First-principles data

1. rutile SnO2 in P42/mnm, Ga on Sn's site next to Nb on Sn's site, charge +1, spin 1/2, about Cs symmetry: r²SCAN on HSE06 geometries net spin on all the Ga atoms -0.01 electrons, net spin on all the Nb atoms 0.00 electrons, net spin on all the O atoms 1.03 electrons, net spin on all the Sn atoms -0.02 electrons
2. MgO in Fm-3m, Ga on Mg's site next to Ti on Mg's site, charge -1, spin 1, about C2v symmetry: PBEsol on HSE06 geometries net spin on all the Ga atoms 0.00 electrons, net spin on all the Mg atoms 0.12 electrons, net spin on all the O atoms 0.28 electrons, net spin on all the Ti atoms 1.60 electrons
3. wurtzite GaN in P63mc, Mn dopant on a Ga site next to a vacant Ga site, charge +1, spin 2, about C1 symmetry: r²SCAN on HSE06 geometries (remark: a state with opposed spins is lower; the ground state is unsure) net spin on all the Ga atoms 0.07 electrons, net spin on all the Mn atoms 1.94 electrons, net spin on all the N atoms 2.00 electrons
4. zinc-blende GaP in F-43m, N on P's site next to Si on Ga's site, charge 0, spin 1/2, about Cs symmetry: DD-PBE0 on HSE06 geometries (remark: probably depends on the cell's size) net spin on all the Ga atoms 0.45 electrons, net spin on all the N atoms 0.08 electrons, net spin on all the P atoms 0.37 electrons, net spin on all the Si atoms 0.11 electrons
5. monoclinic Ga2O3, Te dopant on an O site, charge +1, spin 1/2, on the O site with 3 Ga at a mean 1.91 Å, about Cs symmetry: PBEsol on HSE06 geometries (remark: this charge is never the stable one) net spin on all the Ga atoms 0.08 electrons, net spin on all the O atoms 0.44 electrons, net spin on all the Te atoms 0.48 electrons
6. diamond-cubic Ge in Fd-3m, Ga on Ge's site next to a vacancy of Ge, at the measured lattice, charge 0, spin 1/2, about Cs symmetry: DD-PBE0 on HSE06 geometries (remark: sensitive to the k-mesh) net spin on all the Ga atoms 0.00 electrons, net spin on all the Ge atoms 1.00 electrons
7. m-ZrO2, Ga dopant on a Zr site next to a vacant O site, charge +2, spin 1/2, on the O site with 3 Zr at a mean 2.09 Å, about C1 symmetry: r²SCAN on HSE06 geometries net spin on all the Ga atoms -0.01 electrons, net spin on all the O atoms 1.03 electrons, net spin on all the Zr atoms -0.02 electrons